{"compound": "InGaZnO4 with an amorphous structure", "system": "Zn atom (bonded to 5 O; 2.34 Å from the defect) at interstitial H (charge +1; as a hydroxyl; nearest metals Zn at 2.3 Å, Ga at 2.4 Å, Zn at 2.8 Å, In at 3.0 Å and Ga at 3.1 Å)", "method": "LAK on r²SCAN geometries", "remark": "such values missed their lab check; a learned potential made the glass; the structure isn't a minimum in HSE06; includes a lasting rearrangement of the glass", "zinc-67 quadrupolar coupling C_Q [MHz]": -12.3}